compound; symmetry; system; method; remark; defect formation energy [eV]
YSc2GaN4; R3m; neutral antisite Y on the Ga sublattice, 32-atom simulation cell, with respect to the elemental phases; PET-MAD-S 1.6+D3(BJ) (machine-learned potential); -; -2.53
In5AlAs6; P3m1; neutral In monovacancy (site 5 of 5), 36-atom simulation cell, with respect to the elemental phases; DFT-PBE; doubtful: it includes the strain energy of another functional's geometry; 2.59
MgGa2GeN4; I-4; neutral Mg monovacancy, 40-atom simulation cell, with respect to the elemental phases; MACE-MPA-0 (machine-learned potential); -; 5.34
M'-type yttrium tantalate; -; neutral interstitial H, 24-atom simulation cell, with respect to the elemental phases; DFT-PBE; -; 2.21
2H-SiC; P63mc; neutral C-on-Si antisite, under -0.75% of biaxial strain in the (0001) plane, 36-atom cell, C-rich; MACE-MPA-0 (machine-learned potential); -; 3.10
InAl2Sb3; P1; neutral In monovacancy (site 1 of 2), 24-atom simulation cell, with respect to the elemental phases; PET-OMAD-S (machine-learned potential); -; 2.36
CdZn2S2Se; P3m1; neutral interstitial O, 24-atom simulation cell, with respect to the elemental phases; DFT-PBE; -; -0.17
ordered Mg0.75Zn0.25O; R-3m; neutral O monovacancy (next to 3 Mg and 3 Zn), 32-atom simulation cell, with respect to the elemental phases; AM05; doubtful: it includes the strain energy of another functional's geometry; 5.39
Nb5CN4; I4/m; neutral Nb monovacancy (next to 1 C and 5 N), 30-atom simulation cell, with respect to the elemental phases; DFT-r2SCAN; doubtful: it includes the strain energy of another functional's geometry; 0.80
Na6HgSb; P-6m2; neutral Sb-on-Na antisite (site 2 of 2), 24-atom cell, from the pure elements; DFT-PBE; -; -0.87
ordered Hf0.75Zr0.25O2; I-42m; neutral O monovacancy (10-fold site), 24-atom simulation cell, with respect to the elemental phases; DFT-PBE; -; 6.08
InGa3Sb3As; Amm2; neutral interstitial Cu, 32-atom simulation cell, with respect to the elemental phases; MACE-MPA-0 (machine-learned potential); -; 0.98
ordered W0.5Mo0.5Te2; P-6m2; neutral interstitial H, 24-atom simulation cell, with respect to the elemental phases; DFT-PBEsol; doubtful: it includes the strain energy of another functional's geometry; 0.46
TiGeO4; Cmmm; neutral O monovacancy (next to 1 Ge and 2 Ti), 24-atom simulation cell, with respect to the elemental phases; DFT (LDA); doubtful: it includes the strain energy of another functional's geometry; 4.91
HfZr2TiO8; I-42m; neutral Zr monovacancy, 24-atom simulation cell, with respect to the elemental phases; DFT-PBEsol; doubtful: the cell isn't fully relaxed; 16.89
Ti2VCN2; P3m1; neutral N monovacancy (next to 6 Ti), 24-atom simulation cell, with respect to the elemental phases; DFT-PBEsol; -; 2.84
delafossite CuRhO2; -; neutral Cu monovacancy, (0001) biaxial strain ε = +3%, 28-atom cell, relative to the pure elements; DFT-PBEsol; -; 0.66
cesium iodate; R3m; neutral O monovacancy, 35-atom simulation cell, with respect to the elemental phases; DFT-PBEsol; -; 1.85
InAlPAs; Pmm2; neutral Al interstitial, 32-atom cell, from the pure elements; SevenNet-l3i5+D3(BJ) (machine-learned potential); -; 2.06
TiNbSi4; Amm2; neutral antisite Nb on the Si sublattice (site 4 of 4), 30-atom simulation cell, with respect to the elemental phases; AM05; doubtful: it includes the strain energy of another functional's geometry; 1.54
MoW2N3; R32; neutral N vacancy, 24-atom cell, from the pure elements; SevenNet-l3i5 (machine-learned potential); -; 1.35
TiWSi4; F222; neutral W monovacancy, 36-atom simulation cell, with respect to the elemental phases; rev-vdW-DF2; doubtful: it includes the strain energy of another functional's geometry; 2.35
zirconium nitride; P63/mmc; neutral N monovacancy, N-rich limit, 36-atom supercell; PET-OMat-S (machine-learned potential); -; 3.43
Zn3Ta2O8; C2/c; neutral antisite Ta on the Zn sublattice (site 1 of 2), 26-atom simulation cell, with respect to the elemental phases; DFT-PBEsol; -; 1.71
B20 cobalt monosilicide; -; neutral interstitial B, Si-rich limit, 32-atom supercell; DFT-PBE; -; 3.08
BaLaAl2Si2; P6/mmm; neutral antisite Ba on the La sublattice, 36-atom simulation cell, with respect to the elemental phases; SevenNet-0 (machine-learned potential); -; 1.19
ordered InSe0.5S0.5; -; neutral Se monovacancy in a sheet, 36-atom simulation cell, with respect to the elemental phases; MACE-MPA-0 (machine-learned potential); -; 2.11
Nb3C2I; P-3m1; neutral antisite I on the Nb sublattice (6-fold site), 24-atom simulation cell, with respect to the elemental phases; DFT (LDA); doubtful: it includes the strain energy of another functional's geometry; 10.44
cubic SrTiO3; Pm-3m; neutral O vacancy, 40-atom cell, from the pure elements; DFT-r2SCAN; -; 6.05
ordered CdS0.5Se0.5; P-4m2; neutral antisite S on the Se sublattice, 32-atom simulation cell, with respect to the elemental phases; DFT-PBEsol; doubtful: it includes the strain energy of another functional's geometry; -0.07
NbWS2Se2; P-6m2; neutral interstitial O, 24-atom simulation cell, with respect to the elemental phases; PBE+D3(BJ); -; -0.46
CoNi3Si8; Pmmm; neutral Si monovacancy (next to 2 Co, 2 Ni and 6 Si), 24-atom simulation cell, with respect to the elemental phases; DFT-PBEsol; -; 1.98